Computed values

We ran PBEsol on the band of the antisymmetric C-H stretch of CH3 bonded to Al (2 modes per cell) at the reacting site after the step SiMe3* → SiMe2* + Me* (earlier: SiMe3(NMe2) dissociates at its bond to NMe2) on bare Al(111) surface (in-plane cell area of 1.1 nm²) (remark: such values missed their lab check in r2SCAN+rVV10; the product may have lower forms) and found that its intensity-weighted band centre (harmonic) is 3013 cm-1. When an H atom (neighbours Zn at 1.56 Å (which has 3 O); nearest O at 2.68 and 2.76 Å) at interstitial H (charge -1; as H on metal; nearest metals Zn at 1.6 Å, Ga at 2.6 Å, Zn at 2.7 Å, Zn at 3.0 Å and Ga at 3.0 Å) in amorphous Ga-Zn-O with Ga:Zn = 1:5 is calculated with r²SCAN (remark: such values missed their lab check, which had only other elements; a learned potential made the glass; usually not the lowest form at this charge; includes a lasting rearrangement of the glass), the nuclear quadrupole coupling constant C_Q of ²H is 0.065 MHz and the ηQ is 0.07. When the As primary knock-on atom (PKA) in AlAs (aluminium arsenide) (F4̄3m) (PKA bonded to 4 Al, 144-atom supercell, T = 0 K, recoil about 3° off [100] and 52° from the direction to a bonded neighbor, impact parameter 1.9 Å with the Al atom 4.3 Å ahead, single trajectory at a PKA energy of 14.3 eV) is calculated with r²SCAN molecular dynamics, the number of Al lattice sites left unoccupied is 0.00, the number of As lattice sites left unoccupied is 1, the number of surviving interstitials, off-site atoms and antisites is 2, the number of atoms that replaced another atom of the same element is 0.00 and the final PKA displacement is 4.9 angstrom. We ran LDA on Mg and Zr co-doped wurtzite AlN (16.7% and 16.7% of cation sites, respectively) ((0001) film, 0% biaxial strain, Al₃₂Mg₈Zr₈N₄₈ SQS cell, homogeneous polarization switching via the h-BN-like structure) (remark: not checked against measurements) and found that its energy barrier for polarization reversal is 218.5 meV per formula unit, its energy of the polarization-reversed state with respect to the starting state, for a fixed dopant arrangement is -6.6 meV per formula unit and its spontaneous polarization Ps (half the switched charge along c) is 114.3 μC/cm2.